{"compound": "Rh7In", "space_group": "#225", "method": "hybrid DFT (HSE06)", "mean density of states in a window of roughly ±0.4 eV centred on EF [states/eV per atom]": 0.683}
{"compound": "Sc3O", "space_group": "R-3c", "method": "TM", "mean density of states in a window of roughly ±0.4 eV centred on EF [states/eV per atom]": 1.096}
{"compound": "CaIn2Bi", "space_group": "P4/mmm", "system": "neutral Ca interstitial, 32-atom cell", "method": "hybrid DFT (HSE06)", "mean density of states in a window of roughly ±0.4 eV centred on EF [states/eV per atom]": 0.359}
{"compound": "Mg6FeO8", "space_group": "Fm-3m", "system": "N substituting for O (5-fold site), 1 in 16", "method": "optB88-vdW", "mean density of states in a window of roughly ±0.4 eV centred on EF [states/eV per atom]": 0.186, "spin polarisation near the Fermi level [%]": -96.59, "M_tot per cell [Bohr magnetons]": 5, "maximum site-projected spin moment [Bohr magnetons]": 2.037}